Computed values

Within r2SCAN meta-GGA, PbAlO3 (R3) is found to have a shear modulus of 84 GPa and a Young's modulus of 214 GPa.
Within r²SCAN+rVV10, RbOH·2H2O (#107) is found to have a formation energy of -1.24 eV/atom. When RbOH(H2O)2 (phase not stated) is measured, the formation enthalpy is -250.8 kcal/mol, or -1.208 eV/atom (298 K).